First-principles data

Te-alloyed polar Pca2₁ ZrO2 with Te on 12.5% of cation sites (stress-free, one SQS (Zr28Te4O64), homogeneous switching, polar layers become spacers and spacers become polar) was studied in DFT-PBEsol (remark: not checked against measurements), where its switching barrier equals 70.1 meV per formula unit, its energy of the reversed state relative to the start, with the dopants left in place equals 6.1 meV per formula unit and its spontaneous polarization (half the charge switched along c) equals 45.4 μC/cm².
wurtzite AlN alloyed with Sc at 16.7% of the cation sites ((0001) film, -1% biaxial strain, one Al40Sc8N48 SQS, lowest-barrier unconstrained switching path found, 48 f.u.) was studied in DFT-PBEsol (remark: not checked against measurements), where its switching barrier equals 81.5 meV per formula unit.